{"compound": "molybdenum diffusion along the (112̄1)[11̄00] symmetric tilt grain boundary in hexagonal close-packed ruthenium", "method": "PBEsol", "remark": "the same calculation in r2SCAN missed its lab check", "migration barrier of the pair of substitutional Mo and a vacancy on Ru sites (along [1-100]) [eV]": 1.53, "migration barrier of the pair of substitutional Mo and a vacancy on Ru sites (along [11-2-6]) [eV]": 1.53}
{"compound": "C-substituted InAlP₂ (P-4m2, 12.5% of the Al sublattice, dopant concentration 1.4×10²¹ cm⁻³)", "system": "ordered alloy, periodic array of neutral dopants, at the undoped r2SCAN lattice, site symmetry m, no spin-orbit coupling", "method": "TASK on r2SCAN geometries", "remark": "not checked against measurements; another form is close in energy, and other methods may prefer it; the valence band edge is ill-defined", "calculated mean energy of the third-lowest minority-spin impurity band in the gap (above the valence band edge) [eV]": 2.42, "calculated bottom of the third-lowest minority-spin impurity band in the gap (above the valence band edge) [eV]": 2.19, "calculated top of the third-lowest minority-spin impurity band in the gap (above the valence band edge) [eV]": 2.62, "filling of the third-lowest minority-spin impurity band in the gap [%]": 0.0, "share on C of the third-lowest minority-spin impurity band in the gap [%]": 15, "share on C's neighbors of the third-lowest minority-spin impurity band in the gap [%]": 29}
{"compound": "pristine (110) face of NiAl", "system": "ordered monolayer of the phosphonic acid C11H26NO3P (R-PO(OH)2 → RPO3H* + ½ H2, R = 11-aminoundecyl), 3.46 molecules per nm², 2 per cell", "method": "rev-vdW-DF2", "remark": "this kind of calculation missed its lab check", "monolayer thickness (from the uncoated surface's top atom to the molecules', not counting H) [Å]": 13.3}
{"compound": "atomic I adsorbed on Si-terminated tetragonal WSi2(112) precovered with 12.9 O per nm²", "system": "1.24 nm² cell", "method": "r2SCAN+rVV10//rev-vdW-DF2", "remark": "the same calculation in rev-vdW-DF2 missed its lab check on clean surfaces; the surface itself rearranges; may include a further rebuilding of the surface", "adsorption energy (negative if bound) [eV]": -2.19, "change in adsorption energy from the clean surface (positive if weaker) [eV]": 0.65}
{"compound": "a single Au adatom on Rh(111) under 3% of biaxial compression", "method": "PBEsol", "remark": "the same calculation in r2SCAN+rVV10 missed its lab check on metal adatoms", "adsorption energy from the free atom (negative if bound) [eV]": -3.259}
{"compound": "hydroxylated α-cristobalite SiO₂(101) (single silanols, 4.9 OH/nm²)", "system": "band of the Si-O stretch of O bonded to Hf and Si (mixed with the O-C stretch of CH2 bonded to C and O; one mode per cell) at the reacting site after the step O-H* + Hf(OEt)4 → O-Hf(OEt)3* + EtOH, 1.6 nm² cell", "method": "PBEsol", "remark": "not checked against measurements; the product may have lower forms", "infrared intensity (per cell, field normal to the surface) [km/mol]": 410}
{"compound": "rhodium aluminide", "space_group": "Pm3̄m", "system": "sulfur interstitial (Sᵢ), most stable site, S next to 2 Al and 4 Rh, S taken from H2S with release of H2", "method": "r2SCAN+rVV10 on rescaled r2SCAN geometries", "remark": "not checked against measurements; the small cell strains the interstitial, raising its energy", "solution energy (without zero-point energy) [eV]": 5.87, "solution energy (with zero-point energy from r2SCAN) [eV]": 5.81}
{"compound": "MoF₆* → MoF₅* + F* on Mo(321) precovered with 5.4 CH₃/nm²", "system": "1.11 nm² cell", "method": "harmonic transition-state theory on rev-vdW-DF2", "remark": "this method missed its lab check on clean surfaces' barriers; may be too fast, as any rise to the separated fragments isn't counted; further bonds break past the saddle", "log10 of the reaction probability per collision from the gas (300 °C, if the layer doesn't block it)": 0.0}
{"compound": "an extra Br atom in amorphous TiSi", "system": "in one cell, at the most stable site, with nearby atoms Ti 2.49, Ti 2.51, Ti 2.55, Ti 2.60, Ti 2.68 Å away, without zero-point energy", "method": "RPBE on rescaled r2SCAN geometries", "remark": "not checked against measurements; a site's energy may be too low, if the glass itself settled; a most stable site has a host atom moved to another place, and a lower one may have been missed; a learned potential made the glass", "solution energy at the most stable site (per atom, from Br2 gas) [eV]": 0.99}
{"compound": "OH/H-terminated AlN(101̄0) (one OH on each top-layer Al, one H on each top-layer N)", "system": "Ti atom (in C6H18N3Ti; bonded to 3 N, and to O of the surface) of the adsorbed product of the step O-H* + Ti(NMe2)4 → O-Ti(NMe2)3* + HNMe2, coverage 1.08 per nm²", "method": "r2SCAN ΔSCF on r2SCAN+rVV10 geometries", "remark": "its lab check passed, but had no case like this; the surface is metastable, as it has a lower form; its calibration, in a metal, may not carry over; the product may have lower forms; less sure for a transition metal in a compound", "core-level Ti 2p3/2 binding energy (from the vacuum level of the adsorbate-free surface, calibrated to one measured line) [eV]": 461.07}
{"compound": "silicon", "system": "defect pair of substitutional gold and the vanadium interstitial, net spin 1 μB at charge +1 and 2 μB at charge 0", "method": "HISS", "remark": "may be a broken-symmetry spin state", "mass-weighted displacement ΔQ between the charge states (+1/0) [amu^½ Å]": 1.84, "largest displacement of an atom between the charge states (+1/0) [Å]": 0.10}
{"compound": "amorphous In-Zn oxide (In:Zn = 5:1)", "system": "O atom (bonded to 3 In; 3.25 Å from the defect) at an O vacancy (charge 0; the missing O was bonded to 3 In; nearest metals In at 1.8 Å, In at 1.9 Å, In at 2.4 Å, Zn at 3.0 Å and In at 3.8 Å)", "method": "HSE06 on r2SCAN geometries", "remark": "such values missed their lab check; a learned potential made the glass", "quadrupole coupling C_Q of ¹⁷O [MHz]": -5.14}
{"compound": "amorphous In-Ga-Zn-O (In:Ga:Zn = 5:1:6)", "system": "In atom (neighbours O at 2.00, 2.06, 2.08 and 2.09 Å; nearest metal Zn at 3.03 Å; 2.82 Å from the defect) at an O vacancy with one H 3.5 Å away (charge 0; as H on metal; the missing O was bonded to 3 In; the metals nearest to the vacant site are In at 2.0 Å, In at 2.3 Å, In at 2.5 Å, In at 2.8 Å and Zn at 3.4 Å)", "method": "HSE06 on r2SCAN geometries", "remark": "a learned potential made the glass; it may ionize in a larger cell; this form is never the stable one in HSE06", "net s spin on the atom (in its PAW sphere) [electrons]": 0.002, "net p spin on the atom (in its PAW sphere) [electrons]": 0.001, "net d spin on the atom (in its PAW sphere) [electrons]": 0.002}
{"compound": "rhombohedral Bi2Se3", "space_group": "R-3m", "system": "Zr on Bi's site, in the growth that favours it most, with chemical potentials relative to the elements of -3.26 eV for Zr and 0 eV for Bi", "method": "r2SCAN+rVV10 with HSE06 band edges", "remark": "not checked against measurements", "formation energy with Fermi level at valence band top (charge +1) [eV]": -0.34, "formation energy with Fermi level in mid gap [eV]": 0.07}
{"compound": "4H-SiC", "space_group": "P63mc", "system": "Al on Si's site next to F on C's site, 4H polytype, charge +1, spin 1/2, on the hexagonal site of Si and the quasi-cubic site of C, about Cs symmetry, nucleus: Si with 4 C at 1.88 to 1.92 Å, 2.91 Å from the atom with the most spin, mean of 2 alike", "method": "PBEsol on HSE06 geometries", "remark": "this charge is never the stable one", "net spin on the atom (in its Voronoi cell) [electrons]": 0.011}
{"compound": "MgO", "space_group": "Fm-3m", "system": "Au on Mg's site, net spin 1 μB at charge 0 and 0 μB at charge -1", "method": "HSE06 + one-dimensional multiphonon theory", "remark": "depends on where the coupling is taken; such values missed their lab check badly, and real capture can be far faster", "direct multiphonon capture cross-section at 300 K (electron capture at charge 0) [cm²]": 2.9e-20, "direct multiphonon capture cross-section at 150 K (electron capture at charge 0) [cm²]": 1.4e-20, "direct multiphonon capture cross-section at 450 K (electron capture at charge 0) [cm²]": 9.2e-20, "direct multiphonon capture coefficient at 300 K (electron capture at charge 0) [cm³/s]": 5.7e-13, "activation energy of the capture cross-section near 300 K (electron capture at charge 0) [eV]": 0.06}
{"compound": "antipolar orthorhombic (Pbca) ZrO₂ co-doped with 3.12 cat.% Si and 3.12 cat.% Sn", "system": "stress-free, one quasi-random Zr30SiSnO64 cell", "method": "r2SCAN+rVV10", "effective coordination number of O": 3.3, "mean bond length of O [Å]": 2.122}
{"compound": "titanium monocarbide", "space_group": "Fm3̄m", "system": "dissolved Ge, rich limits set by the pure elements or spontaneous vacancies, ignoring other compounds", "method": "PBEsol on r2SCAN geometries", "remark": "the same calculation in r2SCAN missed its lab check", "equilibrium activation energy of diffusion by C vacancies, from its most stable site (Ti-rich) [eV]": 2.49, "equilibrium activation energy of diffusion by C vacancies, from its most stable site (C-rich) [eV]": 3.16}
{"compound": "P segregated to a substitutional site at the Σ5 (310)[001] STGB in fcc Cu", "system": "one P atom per 0.20 nm² of boundary, pulled along its normal at 0 K with the lateral lattice held, 40-site bicrystal 3.6 Å across at its narrowest with boundaries 12 Å apart", "method": "PBEsol", "remark": "not checked against measurements", "change in the ideal tensile strength from the clean boundary's [%]": -26.1}
{"compound": "InP", "space_group": "F-43m", "system": "Si on P's site at the perfect screw dislocation, Burgers vector 1/2⟨110⟩, line along ⟨110⟩, core structure: glide set, reconstructed with a double period, one defect per 16.7 Å of line", "method": "r2SCAN", "remark": "not checked against measurements", "transition level above the bulk valence band (+1/-1, at the core) [eV]": 0.54, "transition level above the bulk valence band (0/-1, in the bulk) [eV]": 0.08}
{"compound": "amorphous In-Ga-Zn oxide (In:Ga:Zn = 1:4:1)", "system": "Ga atom (bonded to 4 O; 3.48 Å from the defect) at an O vacancy (charge 0; the missing O was bonded to 1 In and 2 Ga; nearest metals Ga at 1.8 Å, In at 1.8 Å, Ga at 2.6 Å, Ga at 3.3 Å and Ga at 3.3 Å)", "method": "LAK on r2SCAN geometries", "remark": "such values missed their lab check; a learned potential made the glass", "quadrupole coupling C_Q of ⁷¹Ga [MHz]": 13.9}
{"compound": "subsurface O interstitial in W(100)", "system": "1.2 O atoms/nm², most stable site 2.15 to 4.3 Å deep", "method": "RPBE on rescaled rev-vdW-DF2 geometries", "remark": "the same calculation in rev-vdW-DF2 missed its lab check on pure metals", "absorption energy (O taken from gaseous H2O minus H2, negative if exothermic) [eV]": 3.30, "energy relative to O on the surface [eV]": 4.82}
{"compound": "Pd(111) (clean surface)", "system": "C atom (bonded to 3 H and N; one of 2 alike) of intact adsorbed SiMe3(NMe2), coverage 0.95 per nm²", "method": "r2SCAN ΔSCF on r2SCAN+rVV10 geometries", "remark": "its lab check passed, but had no case like this", "core-level C 1s binding energy (from the Fermi level, calibrated to one measured line) [eV]": 285.15}
{"compound": "pristine monoclinic ZrO₂(1̄11)", "system": "C atom (bonded to O and Co, and to O of the surface) of intact adsorbed dicobalt hexacarbonyl tert-butylacetylene, coverage 0.75 per nm²", "method": "r2SCAN on r2SCAN+rVV10 geometries", "remark": "at best metastable, as a reacted form is lower", "Bader charge of C (ground state) [e]": 1.33}